compound & space group & case & method & CBM depth below vacuum [eV] \\
\hline
Ge2MoO6 & C2/c & (100) surface, ending in half a plane of O over Ge, half a plane of O and O, from the bulk band edges & HSE06 & 5.14 \\
fluorite-type CoF$_{2}$ (111) & - & outermost layer F, subsurface Co, from the bulk band edges & r2SCAN+U & 3.05 \\